DFT results

When CH3CH2OH* dissociation to CH2CH2OH* and H* on the Ru(0001) surface at a Cp precoverage of 1.9 nm⁻² (lateral cell area: 1.59 nm²) is calculated with harmonic transition-state theory on RPBE//rev-vdW-DF2, the base-10 logarithm of the per-site reverse rate constant in s⁻¹ at 300 °C and unit coverages is 5.4.